{"compound": "CaNiGeSi", "space_group": "Cmcm", "method": "DFT (r2SCAN)", "DOS(EF) [per eV per atom]": 0.38}
{"compound": "POCl2F", "space_group": "P21/c", "method": "r2SCAN+rVV10 shifted to the HSE06 gap", "photon energy at which the direct absorption coefficient reaches 1 μm⁻¹ [eV]": 7.13, "calculated absorption onset energy minus bandgap [eV]": 0.24, "photon energy at which the direct absorption coefficient reaches 10 μm⁻¹ [eV]": 7.30, "589 nm absorption coefficient due to k-conserving transitions [per μm]": 0.00, "ideal solar cell efficiency η (thickness L = 0.5 μm, direct absorption) [%]": 0.0}
{"compound": "Y2NiPt", "space_group": "Pmn21", "method": "DFT (r2SCAN)", "R(450 nm) [%]": 54, "R(550 nm) [%]": 56, "R(633 nm) [%]": 55, "R(650 nm) [%]": 55}
{"compound": "La3CeO6", "space_group": "R-3", "method": "r2SCAN+U", "B/G": 2.80, "compressional wave velocity [km/s]": 5.44, "vt [km/s]": 2.67, "mean sound velocity vm [km/s]": 3.00, "θD [K]": 339, "κ_min [W/(m·K)]": 0.86}
{"compound": "CsMnP4O12", "space_group": "P21", "method": "r2SCAN+U", "single-crystal elastic constant C11 [GPa]": 67.5, "single-crystal elastic constant C12 [GPa]": 20.6, "single-crystal elastic constant C13 [GPa]": 29.2, "single-crystal elastic constant C22 [GPa]": 80.7, "single-crystal elastic constant C23 [GPa]": 14.9, "single-crystal elastic constant C33 [GPa]": 52.8}
{"compound": "Ba6Lu2Mo3O18", "space_group": "R-3m", "method": "DFT (r2SCAN)", "principal component of the electric field gradient at the lutetium site [×10²¹ V/m²]": 2.74, "(Vxx − Vyy)/Vzz at the Lu site": 0.00, "absolute value of eQV_zz/h at the lutetium nucleus [MHz]": 231, "maximum lutetium nuclear quadrupole resonance (NQR) frequency [MHz]": 49.5}
{"compound": "Na2BaMnCl8", "space_group": "P2/m", "method": "r2SCAN+U+rVV10", "net spin moment [Bohr magnetons per atom]": 0.00}
{"compound": "AgCrGeSe3", "space_group": "Cmcm", "method": "DFT (r2SCAN)", "conduction-band effective mass [m0]": 1.30}
{"compound": "Li3AlGeO5", "space_group": "Pna21", "method": "DFT (r2SCAN)", "conduction-band effective mass [m0]": 0.51}
{"compound": "Y4GeSb2Se", "space_group": "P2/m", "method": "r2SCAN+rVV10", "small-sphere absorption in water over the 400–700 nm range [μm²/μm³]": 14, "small-sphere absorption in water over the 700–1350 nm range [μm²/μm³]": 6.4}
{"compound": "Li4Dy3YS8", "space_group": "R-3m", "method": "r2SCAN shifted to the HSE06 gap", "remark": "4f levels left out", "photon energy at which the direct absorption coefficient reaches 1 μm⁻¹ [eV]": 3.84, "calculated absorption onset energy minus bandgap [eV]": 0.99, "photon energy at which the direct absorption coefficient reaches 10 μm⁻¹ [eV]": 3.90, "589 nm absorption coefficient due to k-conserving transitions [per μm]": 0.00, "ideal solar cell efficiency η (thickness L = 0.5 μm, direct absorption) [%]": 0.2}
{"compound": "Sr2MnTe2F2", "space_group": "P-4m2", "method": "DFT (r2SCAN)", "E_above_hull [meV/atom]": 5, "atomization energy per atom [eV atom⁻¹]": 4.44, "ρ [g cm⁻³]": 5.05, "formation enthalpy with spin-orbit coupling [eV atom⁻¹]": -2.563}